Simulation summary

According to B3LYP-D4/C-PCM with 12 explicit outer waters, [MoCl3(OH)2(H2O)]⁻ in aqueous solution (octahedral, S = 1) has a mean bond length ⟨Mo–Cl⟩ of 2.456 angstrom, an average molybdenum–hydroxide bond distance of 1.922 angstrom, a mean Mo–O(aqua) distance of 2.211 angstrom, a number of hydrogen bonds donated to outer-sphere water molecules of 3 and a nHB accepted from outer-shell waters of 7. According to B3LYP-D4/C-PCM with 12 explicit outer waters, aqueous [MoO3Cl2(H2O)]²⁻ (octahedral, singlet) has a mean bond length ⟨Mo–Cl⟩ of 2.723 angstrom, a d_avg(Mo=O) of 1.743 angstrom, a mean Mo–O(aqua) distance of 2.244 angstrom, a number of hydrogen bonds donated to outer-sphere water molecules of 2 and a nHB accepted from outer-shell waters of 10.